First-principles data

Formula	Space group	Theory	Result
RhAu3Cu4	I4/mmm	HISS	elastic constant C33 158.6 GPa; elastic constant C44 82.65 GPa; Poisson's ratio (Hill average) 0.367; longitudinal speed of sound in a polycrystal 3.902 km/s; transverse speed of sound in a polycrystal 1.787 km/s; elastic Debye temperature 247.7 K
AlB2NSb2	P3m1	GGA-PBEsol	elastic constant C33 255.1 GPa; elastic constant C44 49.55 GPa; Poisson's ratio (Hill average) 0.240; longitudinal speed of sound in a polycrystal 6.095 km/s; transverse speed of sound in a polycrystal 3.564 km/s; elastic Debye temperature 470.1 K
lithium hexafluorohafnate	P-31m	GGA-PBEsol	elastic constant C33 118.2 GPa; elastic constant C44 46.45 GPa; Poisson's ratio (Hill average) 0.242; longitudinal speed of sound in a polycrystal 4.636 km/s; transverse speed of sound in a polycrystal 2.703 km/s; elastic Debye temperature 401.5 K
Cs2NiTeO6	P-3m1	GGA-PBEsol	elastic constant C33 222.5 GPa; elastic constant C44 6.83 GPa; Poisson's ratio (Hill average) 0.296
CaCo2Sn7	I4/mmm	GGA-PBEsol	elastic constant C33 121.3 GPa; elastic constant C44 21.51 GPa; Poisson's ratio (Hill average) 0.323; longitudinal speed of sound in a polycrystal 3.886 km/s; transverse speed of sound in a polycrystal 1.987 km/s; elastic Debye temperature 238.2 K
ordered Sr2Zn0.5Cd0.5Si2OS6	P-4	GGA-PBEsol	elastic constant C33 77.32 GPa; elastic constant C44 12.27 GPa; Poisson's ratio (Hill average) 0.322; longitudinal speed of sound in a polycrystal 4.634 km/s; transverse speed of sound in a polycrystal 2.373 km/s; elastic Debye temperature 281.1 K
RaP2O6	P-31m	r²SCAN	elastic constant C33 246.0 GPa; elastic constant C44 47.38 GPa; Poisson's ratio (Hill average) 0.271; longitudinal speed of sound in a polycrystal 6.596 km/s; transverse speed of sound in a polycrystal 3.695 km/s; elastic Debye temperature 532.2 K
CsNa2SbSe4	I-42m	GGA-PBEsol	elastic constant C33 20.64 GPa; elastic constant C44 5.79 GPa; Poisson's ratio (Hill average) 0.323; longitudinal speed of sound in a polycrystal 2.693 km/s; transverse speed of sound in a polycrystal 1.377 km/s; elastic Debye temperature 143.3 K
Pt4Cd3Al	I4/mmm	GGA-PBEsol	elastic constant C33 242.8 GPa; elastic constant C44 72.44 GPa; transverse speed of sound in a polycrystal 2.057 km/s; elastic Debye temperature 272.7 K
Ca2Ir4ZnSi3	P-4m2	GGA-PBEsol	elastic constant C33 230.6 GPa; elastic constant C44 48.50 GPa; Poisson's ratio (Hill average) 0.345; longitudinal speed of sound in a polycrystal 4.883 km/s; transverse speed of sound in a polycrystal 2.374 km/s; elastic Debye temperature 310.8 K
Y2GeC	P6_3/mmc	GGA-PBEsol	elastic constant C33 182.0 GPa; elastic constant C44 58.09 GPa; Poisson's ratio (Hill average) 0.232; longitudinal speed of sound in a polycrystal 5.577 km/s; transverse speed of sound in a polycrystal 3.295 km/s; elastic Debye temperature 398.5 K
LiIrPb2O6	R3	GGA-PBEsol	elastic constant C33 58.27 GPa; elastic constant C44 29.32 GPa; Poisson's ratio (Hill average) 0.288; longitudinal speed of sound in a polycrystal 3.357 km/s; transverse speed of sound in a polycrystal 1.833 km/s; elastic Debye temperature 262.2 K